Computed values

At the r2SCAN + spin-orbit coupling level, monoclinic C₁₂H₁₀CdN₂O₈ (space group P2/c, monoclinic) shows a valence-band spin-splitting energy of 0.00 meV, a k-linear spin-splitting coefficient of the valence band of 0.00 eV Å, an energy separation of the spin-split conduction bands of 0.00 meV and a conduction band spin splitting parameter α_c of 0.00 eV Å. At the r2SCAN+rVV10 shifted to the HSE06 gap level, C9H15NOS (space group P-1) shows a RI (long-wavelength limit) of 1.71, an electronic contribution to the dielectric constant of 2.93, a n at 589 nm of 1.74, a long-wavelength Δn of 0.171, a double refraction for 589 nm light of 0.190 and a V_d of 35. At the r2SCAN level, tetragonal NiMnSrP₂ (space group I4̄m2, tetragonal) shows an intensity reflection coefficient at 450 nm of 36 %, an intensity reflection coefficient at 550 nm of 42 %, an intensity reflection coefficient at 633 nm of 36 % and an intensity reflection coefficient at 650 nm of 35 %. According to r2SCAN + spin-orbit coupling, rhombohedral ReBa₂CsO₆ (space group R3̄, rhombohedral) has a r2SCAN band gap with spin-orbit coupling of 2.40 eV. At the r2SCAN+U level, monoclinic NiV₂O₆·4H₂O (space group C2/c, monoclinic) shows a nickel 3d occupation number per atom of 8.1, a centre of gravity of the occupied Ni 3d states with respect to the top of the valence band of -2.10 eV, a vanadium 3d occupation number per atom of 2.9, a centre of gravity of the occupied V 3d states with respect to the top of the valence band of -3.40 eV, an oxygen 2p occupation number per atom of 4.9 and a centre of gravity of the occupied O 2p states with respect to the top of the valence band of -2.93 eV. At the r2SCAN+rVV10 shifted to the HSE06 gap level, rhombohedral Ca₂PBr (space group R3̄m, rhombohedral) shows a n_o(589 nm) of 2.52 and a refractive index n in the crystallographic c direction at λ = 589 nm of 2.42. According to r2SCAN, tetragonal W₇V (space group P4/mmm, tetragonal) has a V 3d partial density of states at the Fermi level per eV per V atom of 0.50 and a W 5d partial density of states at the Fermi level per eV per W atom of 0.26. At the r2SCAN level, tetragonal Hf₃Sb (space group I4̄, tetragonal) shows a mean Bader atomic volume of hafnium of 19.7 Å³ and a mean Bader atomic volume of antimony of 29.7 Å³.